Calculated properties

| Crystal | Symmetry | Method | Remark | Result |
|---|---|---|---|---|
| orthorhombic CsYbI3 | Pnma | r²SCAN | - | density 4.98 g/cm³; energy above competing phases -2 meV/atom; cohesive energy 3.08 eV/atom |
| tetragonal ordered Cs0.5Rb0.5CrF3 | P4/m | r2SCAN+U | - | density 4.52 g/cm³; energy above competing phases 36 meV/atom |
| orthorhombic ordered Sr0.5Ca0.5Al2O4 | Imm2 | r²SCAN | - | density 3.40 g/cm³; energy above competing phases 6 meV/atom; cohesive energy 6.25 eV/atom |
| Cs2HfF6 | Fm-3m | DD-r2SCANH with spin-orbit coupling | - | excess of the least direct gap over the band gap by DD-r2SCANH 0.05 eV |
| tetragonal NaSbN2 | I4_1/amd | r²SCAN | - | energy of formation 0.22 eV/atom |
| SrCa2Tl | I-4 | GGA-PBE | - | energy of formation -0.24 eV/atom |
| orthorhombic KCoO2 | Pca2_1 | r2SCAN+U | - | net moment 0.00 μB/atom |
| rhombohedral MgHfN2 | R-3m | HSE | - | computed band gap 2.17 eV |
| orthorhombic EuNi5H4 | Cmmm | r²SCAN | - | shear modulus 57 GPa; Young's modulus 150 GPa |
| EuRhPd | Imma | r²SCAN | - | largest atomic moment 6.78 μB; magnetisation 1.34 T; size of the spin polarisation at Fermi level 70 %; lead of parallel spins over the best other order 45 meV per magnetic atom |
| monoclinic KPrSiS4 | P2_1 | HSE | 4f levels left out | computed least direct gap 3.67 eV |
| U3N4S | R-3m | HSE | - | density 11.06 g/cm³ |
| rhombohedral NaCu2CrCl6 | R-3 | GGA-PBE | - | volume 22.7 Å³/atom |
| tetragonal Na4CuO4 | I4/m | r²SCAN | the magnetic order is undecided | largest atomic moment 0.23 μB; magnetisation 0.10 T; lead of parallel spins over the best other order 1 meV per magnetic atom |
| Al4TeS5 | Imm2 | HSEsol | - | computed least direct gap 3.66 eV; density 2.72 g/cm³; energy above competing phases 35 meV/atom |
| IrPt3Zn4 | I4/mmm | r²SCAN | - | energy of formation -0.52 eV/atom |